Computed values

InGaZnO4 in the amorphous phase, In atom (bonded to 4 O and 1 H; to 5 O without the defect; 1.89 Å from the defect) at interstitial H (charge -1; as H on metal; nearest metals Zn at 1.7 Å, In at 1.9 Å, Zn at 2.7 Å, In at 2.9 Å and Ga at 3.3 Å) by LAK on r2SCAN geometries (remark: such values missed their lab check, which had only other elements; a learned potential made the glass; usually not the lowest form at this charge; includes a lasting rearrangement of the glass) → quadrupole coupling C_Q of ¹¹⁵In 242 MHz